First-principles data

| Formula | System | Method | Shortest bond length from Al to the ligand's phosphoryl O [Å] | Longest bond length from Al to the ligand's phosphoryl O [Å] | Shortest Al–OH2 bond length [Å] | Longest Al–OH2 bond length [Å] |
|---|---|---|---|---|---|---|
| [Al(C2H5O7P2)(H2O)4] dissolved in water | octahedral, singlet, ligand bound by 2 phosphoryl O, protonated at alcohol O and phosphoryl O; ligand, in any protonation state: 1-hydroxyethane-1,1-diphosphonate | B3LYP-D4/C-PCM with no outer waters | 1.831 | 1.863 | 1.922 | 1.954 |